When Zn(Al)^× (site 3 of 3) in Al4Ca2PdZn3 in P-4m2 (30-atom simulation cell) is calculated with PBEsol (remark: doubtful), the density of states within about 0.4 eV of the Fermi energy is 0.451 states/eV per atom. We ran r²SCAN+SOC on K2O6TaZr in Fm-3m and found that its density of states within about 0.4 eV of the Fermi energy is 0.479 states/eV per atom. We ran LDA on As(Se) (next to 3 Ti) in MoSe2Te2Ti in P3m1 (1 in every 8 substituted) and found that its density of states within about 0.4 eV of the Fermi energy is 0.402 states/eV per atom. When FrCrN2 in Fd-3m is calculated with PBEsol, the density of states within about 0.4 eV of the Fermi energy is 0.414 states/eV per atom. We ran r²SCAN+D3(BJ) on V(N)^× (site 3 of 5) in CN5Nb5W in Cm (36-atom simulation cell) and found that its density of states within about 0.4 eV of the Fermi energy is 0.239 states/eV per atom. We ran HSE06 on Nb(Cr) in C3CrTa2 in P-3m1 (1 in every 8 substituted) (remark: doubtful: the cell isn't fully relaxed) and found that its density of states within about 0.4 eV of the Fermi energy is 0.182 states/eV per atom, its spin polarization ratio near the Fermi energy is -16.73 %, its cell spin magnetic moment is 17.92 Bohr magnetons and its maximum spin magnetic moment on a single atom is 2.580 Bohr magnetons. We ran HSE06 on Si(Ga) in BGaRu2 in P21/m (1 in every 8 substituted) and found that its density of states within about 0.4 eV of the Fermi energy is 0.277 states/eV per atom. We ran HSE06 on Ta(Ca) (next to 3 Ga, 7 In and 3 Pt) in ordered CaPtIn1.5Ga0.5 in Cm (1 in every 8 substituted) and found that its density of states within about 0.4 eV of the Fermi energy is 0.338 states/eV per atom. When a neutral Nb vacancy in NiNb2S6 in C2/m (27-atom cell) is calculated with HSE06, the density of states within about 0.4 eV of the Fermi energy is 0.154 states/eV per atom. When Mo(Ir)^× (site 1 of 2) in IrMo3PtRu in Amm2 (36-atom simulation cell) is calculated with PBEsol, the density of states within about 0.4 eV of the Fermi energy is 0.788 states/eV per atom. We ran LDA on P(N) (next to 5 Sc and 1 Ti) in N3Sc2Ti in I4/mmm (1 in every 15 substituted) and found that its density of states within about 0.4 eV of the Fermi energy is 0.241 states/eV per atom. When IrLa2Ni3Sn4 in P-4m2 is calculated with r²SCAN+rVV10+SOC, the density of states within about 0.4 eV of the Fermi energy is 0.613 states/eV per atom. When Ni(Sn)^× in NiPtScSn in F-43m (32-atom simulation cell) is calculated with BEEF-vdW, the density of states within about 0.4 eV of the Fermi energy is 0.618 states/eV per atom. We ran LDA on P(As) (site 1 of 2) in As5GeSc8 in I-4 (1 in every 10 substituted) and found that its density of states within about 0.4 eV of the Fermi energy is 0.870 states/eV per atom. When Al4CeNi in Cmcm is calculated with PBEsol (remark: doubtful: the average over energy may be far from the value at the Fermi level itself, and can even change the other way), the density of states within about 0.4 eV of the Fermi energy is 1.578 states/eV per atom. We ran rVV10 on In(Ta) in 3R-tantalum(IV) selenide (8.33% In-doped) (remark: doubtful: the cells may differ in a second way, such as a distortion that only some of them made, so their differences needn't come from the stated change) and found that its density of states within about 0.4 eV of the Fermi energy is 0.588 states/eV per atom. We ran LDA on Co2FeMn8Pt in Pm (remark: doubtful: the run may have ended in a false, metastable or unconverged electronic or spin state) and found that its density of states within about 0.4 eV of the Fermi energy is 1.611 states/eV per atom and its maximum spin magnetic moment on a single atom is 0.001 Bohr magnetons. We ran TM on F5Rb2Ti in P4/mmm and found that its density of states within about 0.4 eV of the Fermi energy is 0.277 states/eV per atom, its spin polarization ratio near the Fermi energy is 99.96 % and its maximum spin magnetic moment on a single atom is 0.884 Bohr magnetons. We ran r2SCAN on Al(i)^× in ordered Ga3.5Al0.5N3P in P3m1 (48-atom simulation cell) and found that its density of states within about 0.4 eV of the Fermi energy is 0.068 states/eV per atom. We ran r²SCAN+rVV10 on V(Al)^× (site 1 of 5) in Al5Co2PtRu2 in P4mm (40-atom simulation cell) and found that its density of states within about 0.4 eV of the Fermi energy is 0.467 states/eV per atom, its spin polarization ratio near the Fermi energy is 0.81 % and its maximum spin magnetic moment on a single atom is 0.509 Bohr magnetons. When GeLa4Sb in P21/m is calculated with r²SCAN+SOC, the density of states within about 0.4 eV of the Fermi energy is 1.060 states/eV per atom. When Sn(Ge) in AlCoGe in P4/nmm (1 in every 8 substituted) is calculated with LDA, the density of states within about 0.4 eV of the Fermi energy is 0.545 states/eV per atom, the spin polarization ratio near the Fermi energy is 3.24 %, the cell spin magnetic moment is 2.831 Bohr magnetons and the maximum spin magnetic moment on a single atom is 0.374 Bohr magnetons. When Hg(Au) in Ag3Au in I4/mmm (1 in every 8 substituted) is calculated with HSEsol, the density of states within about 0.4 eV of the Fermi energy is 0.229 states/eV per atom. We ran r2SCAN on Li substituting for Mg in MgYAlGe2 in P3m1 (25% Li) and found that its density of states within about 0.4 eV of the Fermi energy is 0.191 states/eV per atom.